Calculated properties

| Compound | Space group | System | Method | Remark | κph at T = 200 K [W m⁻¹ K⁻¹] | κph at T = 400 K [W m⁻¹ K⁻¹] | κph at T = 600 K [W m⁻¹ K⁻¹] |
|---|---|---|---|---|---|---|---|
| 4H-SiC | P63mc | Ni on C's site, 4H polytype, quasi-cubic (k) C site, charge +2, Ni relaxed off the site, like an interstitial beside a vacancy, no free-carrier scattering, 1e20 defects/cm³, averaged over directions | r²SCAN + T-matrix and Boltzmann transport | this method missed its lab check on dopants that give free carriers; the defect's scattering is probably a little low | 210 | 104 | 75.5 |
| ZnInGaO4 | R3m | Fe_{In} center, ordered supercell, charge state 0, 5 unpaired spins, 1E+20 defects/cc, isotropic average | r²SCAN + T-matrix and Boltzmann transport | this method missed its lab check; leaves out scattering by the defect's spin or reorientation; the real, disordered material conducts heat much less well | 40.1 | 16.6 | 10.5 |
| MgO | Fm-3m | As on O's site, charge +1, 2 unpaired electrons, no free-carrier scattering, 1e20 defects/cm³ | PBEsol (partly with r²SCAN force constants) + T-matrix and Boltzmann transport | the same calculation in r2SCAN missed its lab check on dopants that give free carriers; the defect's scattering is probably a little low; leaves out scattering by the defect's spin or reorientation | 46.7 | 26.8 | 18.6 |
| zinc-blende AlAs | F-43m | Sb on Al's site, charge +2, no free-carrier scattering, 1e20 defects/cm³ | HSE06 (partly with r²SCAN force constants) + T-matrix and Boltzmann transport | the same calculation in r2SCAN missed its lab check on dopants that give free carriers; the defect's scattering is probably a little low; from a small supercell, whose images affect the defect strongly | 48.8 | 29.3 | 21.5 |
| cubic BP | - | As_{P} center, uncharged defects, concentration 1×10^20 cm^-3 | PBEsol (partly with r²SCAN force constants) + T-matrix and Boltzmann transport | the same calculation in r2SCAN missed its lab check | 338 | 152 | 105 |
| cubic diamond (C) | - | Al_{i} center, net charge +2, 1 unpaired e⁻, 1E20 defects/cc, free-carrier scattering omitted | PBEsol (partly with r²SCAN force constants) + T-matrix and Boltzmann transport | the same calculation in r2SCAN missed its lab check on dopants that give free carriers; leaves out scattering by the defect's spin or reorientation; from a small supercell, whose images affect the defect strongly | 1150 | 423 | 344 |
| α-Ga2O3 | R-3c | Y_{Ga} center, neutral defects, 1 × 10²⁰ cm⁻³, directionally averaged | HSE06 (partly with r²SCAN force constants) + T-matrix and Boltzmann transport | the same calculation in r2SCAN missed its lab check | 21.0 | 9.77 | 6.57 |
| cubic AlP | - | F_{P} center, q = +2, F relaxed off-site, no electron–phonon scattering, defect density 1e20 cm⁻³ | PBEsol (partly with r²SCAN force constants) + T-matrix and Boltzmann transport | the same calculation in r2SCAN missed its lab check on dopants that give free carriers; the defect's scattering is probably a little low | 48.5 | 27.7 | 20.1 |
| InAs | - | Sb_{In} center, N_defect = 1e20 cm^-3, charge state +2, free-carrier scattering omitted | HSE06 (partly with r²SCAN force constants) + T-matrix and Boltzmann transport | the same calculation in r2SCAN missed its lab check on dopants that give free carriers; the defect's scattering is probably a little low | 33.6 | 16.2 | 10.3 |
| zinc-blende InP | F-43m | Mg on In's site, charge -1, no free-carrier scattering, 1e20 defects/cm³ | PBEsol (partly with r²SCAN force constants) + T-matrix and Boltzmann transport | the same calculation in r2SCAN missed its lab check on dopants that give free carriers; the defect's scattering is probably a little low; the change in the bonds probably reaches beyond the atoms calculated | 38.1 | 20.4 | 13.3 |
| cubic BAs | F-43m | In_{B} center, uncharged defects, concentration 1×10^20 cm^-3 | HSE06 (partly with r²SCAN force constants) + T-matrix and Boltzmann transport | the same calculation in r2SCAN missed its lab check; from a small supercell, whose images affect the defect strongly | 176 | 119 | 97.7 |
| Si | - | Si vacancy, N_defect = 1e20 cm^-3, charge state +2, free-carrier scattering omitted | HSE06 (partly with r²SCAN force constants) + T-matrix and Boltzmann transport | the same calculation in r2SCAN missed its lab check on dopants that give free carriers; the change in the bonds probably reaches beyond the atoms calculated; from a small supercell, whose images affect the defect strongly; a lower structure may have been missed; this charge state may not be the stable one; rough, as an atom is too loosely held to be harmonic | 62.4 | 40.9 | 31.2 |
| AlN | - | Mo_{i} center, neutral defects, 1 × 10²⁰ cm⁻³, directionally averaged | HSE06 (partly with r²SCAN force constants) + T-matrix and Boltzmann transport | the same calculation in r2SCAN missed its lab check; from a small supercell, whose images affect the defect strongly | 169 | 98.5 | 72.9 |
| zinc-blende GeSi | - | Ca_{Ge} center, ordered structure, charge state -2, off-center Ca, free-carrier scattering neglected, defect concentration 1 × 10²⁰ cm⁻³ | r²SCAN + T-matrix and Boltzmann transport | this method missed its lab check on dopants that give free carriers; the real, disordered material conducts heat much less well; rough, as an atom is too loosely held to be harmonic | 38.9 | 23.9 | 18.7 |
| bixbyite In2O3 | - | Sc_{In} center, C2 site of the In sublattice, no net charge, 1x10^20 defects per cm^3 | r²SCAN + T-matrix and Boltzmann transport | this method missed its lab check | 22.1 | 9.44 | 6.25 |
| β-Si3N4 | - | P_{N} center, direction-averaged, off-center P_N⁰ on 6h, n_def = 1×10^20 cm^-3 | HSE06 (partly with r²SCAN force constants) + T-matrix and Boltzmann transport | the same calculation in r2SCAN missed its lab check; may not be converged in the phonon mesh; this method makes the pure crystal's conductivity far too high | 153 | 79.9 | 55.6 |
| Ge | - | Na_{i} center, N_defect = 1e20 cm^-3, charge state +1, free-carrier scattering omitted | PBEsol (partly with r²SCAN force constants) + T-matrix and Boltzmann transport | the same calculation in r2SCAN missed its lab check on dopants that give free carriers; the host's gap nearly or wholly closes in this functional | 60.3 | 30.0 | 19.6 |
| wurtzite ZnO | P63mc | B on Zn's site, charge +1, no free-carrier scattering, 1e20 defects/cm³, averaged over directions | HSE06 (partly with r²SCAN force constants) + T-matrix and Boltzmann transport | the same calculation in r2SCAN missed its lab check on dopants that give free carriers; the defect's scattering is probably a little low | 61.5 | 29.5 | 18.9 |
| GaP | - | Ge_{Ga} center, N_defect = 1e20 cm^-3, charge state +1, free-carrier scattering omitted | r²SCAN + T-matrix and Boltzmann transport | this method missed its lab check on dopants that give free carriers; the defect's scattering is probably a little low | 156 | 67.8 | 41.0 |
| wurtzite GaN | P63mc | F on N's site, charge +2, no free-carrier scattering, 1e20 defects/cm³, averaged over directions | PBEsol (partly with r²SCAN force constants) + T-matrix and Boltzmann transport | the same calculation in r2SCAN missed its lab check on dopants that give free carriers; the defect's scattering is probably a little low | 174 | 86.1 | 59.9 |
| monoclinic HfO2 | P21/c | C on Hf's site, charge -4, C relaxed off the site, like an interstitial beside a vacancy, no free-carrier scattering, 1e20 defects/cm³, averaged over directions | r²SCAN + T-matrix and Boltzmann transport | this method missed its lab check on dopants that give free carriers; the defect's scattering is probably a little low; the host's anharmonic force constants fit less well than usual | 11.3 | 6.89 | 5.13 |
| GaAs | - | Co_{Ga} center, defect charge -1, spin moment 3 μB, concentration 1·10²⁰ cm⁻³, neglecting scattering by free electrons and holes | PBEsol (partly with r²SCAN force constants) + T-matrix and Boltzmann transport | the same calculation in r2SCAN missed its lab check on dopants that give free carriers; the defect's scattering is probably a little low; leaves out scattering by the defect's spin or reorientation; the change in the bonds probably reaches beyond the atoms calculated | 49.5 | 23.4 | 14.9 |
| rutile SnO2 | - | Ga_{Sn} center, -1 charge state, 1 × 10²⁰ defects per cm³, excluding scattering by free carriers, isotropic average | PBEsol (partly with r²SCAN force constants) + T-matrix and Boltzmann transport | the same calculation in r2SCAN missed its lab check on dopants that give free carriers; the defect's scattering is probably a little low | 56.4 | 25.4 | 16.2 |
| wurtzite InN | P63mc | Ge on In's site, charge +1, no free-carrier scattering, 1e20 defects/cm³, averaged over directions | HSE06 (partly with r²SCAN force constants) + T-matrix and Boltzmann transport | the same calculation in r2SCAN missed its lab check on dopants that give free carriers; the defect's scattering is probably a little low | 116 | 57.9 | 39.0 |